First-principles data

HSE06+D3 gives ScGeSe3 in No. 36 a density of 5.21 g/cm³ and an energy above competing phases of 101 meV/atom.